Simulation summary

[r2SCAN] half-Heusler TaPtGa, under uniaxial strain of +2% in the [110] direction, other dimensions fixed: strain energy = 6.800 meV atom⁻¹, uniaxial stress σ (positive in tension) = 6.015 GPa
[LDA] Ge3SeTe2 (P3m1), -1.2% biaxial strain in the (0001) plane: strain energy = 2.533 meV atom⁻¹, ⟨σ∥⟩ (tension positive) = -1.403 GPa
[AM05] silicon(IV) oxide (SiO2) (P6322), under uniaxial strain of +0.8% in the [0001] direction: strain energy = 0.653 meV atom⁻¹, uniaxial stress σ (positive in tension) = 1.722 GPa
[vdW-DF3-opt1] AsTe2 (C2/m), shear strain of +4.5% between the [001] and [010] directions: strain energy = 1.734 meV atom⁻¹, shearing stress (τ) = 0.545 GPa
[r2SCAN+D3(BJ)] YSeI (Pmmn), -1% biaxial strain in the (001) plane: strain energy = 1.793 meV atom⁻¹, ⟨σ∥⟩ (tension positive) = -0.821 GPa
[PBEsol] Al4N3P (P-43m), +0.75% isotropic strain within the (001) plane: strain energy = 0.837 meV atom⁻¹, ⟨σ∥⟩ (tension positive) = 1.527 GPa
[r2SCAN] rutile germanium(IV) oxide (P42/mnm), shear strain of +3% between the [001] and [100] directions: strain energy = 4.180 meV atom⁻¹, shearing stress (τ) = 4.756 GPa
[LDA] InAlP2 (I-42d), +3% isotropic strain within the (001) plane: strain energy = 13.21 meV atom⁻¹, ⟨σ∥⟩ (tension positive) = 3.080 GPa
[r2SCAN] InAl3N4 (Pm), -2% isotropic strain within the (010) plane: strain energy = 11.58 meV atom⁻¹, ⟨σ∥⟩ (tension positive) = -7.805 GPa
[vdW-DF2] Sb4Se4TeS (P2/m), -1.5% isotropic strain within the (001) plane: strain energy = 3.261 meV atom⁻¹, ⟨σ∥⟩ (tension positive) = -1.091 GPa
[SevenNet-0+D3(BJ) (machine-learned potential)] Bi3SbS3Te3 (Pm), -2.4% uniaxial strain along [010], other dimensions held: strain energy = 3.256 meV atom⁻¹, uniaxial stress σ (positive in tension) = -1.512 GPa
[PBEsol+D3(BJ)] MgZnS2 (R3m), -4.5% isotropic strain within the (0001) plane: strain energy = 33.87 meV atom⁻¹, ⟨σ∥⟩ (tension positive) = -6.149 GPa
[rev-vdW-DF2] 2H-indium monoarsenide, under uniaxial strain of -1.6% in the [0001] direction: strain energy = 2.082 meV atom⁻¹, uniaxial stress σ (positive in tension) = -1.391 GPa
[r2SCAN] LaLu3N2Se2F2 (Cm), -0.5% isotropic strain within the (010) plane: strain energy = 0.423 meV atom⁻¹, ⟨σ∥⟩ (tension positive) = -0.721 GPa
[vdW-DF3-opt2] cubic dimagnesium silicide, under uniaxial strain of +2% in the [111] direction: strain energy = 2.683 meV atom⁻¹, uniaxial stress σ (positive in tension) = 2.022 GPa
[LDA] MgZn3S4 (P-43m), -4.5% isotropic strain within the (001) plane: strain energy = 23.30 meV atom⁻¹, ⟨σ∥⟩ (tension positive) = -4.443 GPa
[r2SCAN+SOC] LuScAs2O8 (I-4m2), shear strain of +1.5% between the [001] and [100] directions: strain energy = 0.674 meV atom⁻¹, shearing stress (τ) = 1.192 GPa
[r2SCAN] K2Cd2OSe2 (C2/m), -1.5% isotropic strain within the (010) plane: strain energy = 2.009 meV atom⁻¹, ⟨σ∥⟩ (tension positive) = -0.858 GPa
[r2SCAN] KRb3Pd2H4 (Amm2), -2.4% uniaxial strain along [010], other dimensions held: strain energy = 1.651 meV atom⁻¹, uniaxial stress σ (positive in tension) = -0.998 GPa
[TM] Au3NbTe4 (P-43m), -3% biaxial strain in the (110) plane: strain energy = 10.99 meV atom⁻¹, ⟨σ∥⟩ (tension positive) = -2.015 GPa
[MACE-MPA-0 (machine-learned potential)] CsBrF2 (R-3m), +1.5% (0001) biaxial strain, out-of-plane dimension fixed: strain energy = 0.641 meV atom⁻¹, ⟨σ∥⟩ (tension positive) = 0.269 GPa
[PBEsol] Cd2SiS4 (I-42m), under uniaxial strain of +3% in the [100] direction, other dimensions fixed: strain energy = 3.363 meV atom⁻¹, uniaxial stress σ (positive in tension) = 1.490 GPa
[r2SCAN+rVV10] Mg5ZnTe6 (P-31m), under uniaxial strain of +2% in the [0001] direction, other dimensions fixed: strain energy = 3.217 meV atom⁻¹, uniaxial stress σ (positive in tension) = 1.991 GPa
[LDA] CdI2-type silicon(IV) sulfide, shear strain of +2.4% between the [11-20] and [0001] directions: strain energy = 0.395 meV atom⁻¹, shearing stress (τ) = 0.287 GPa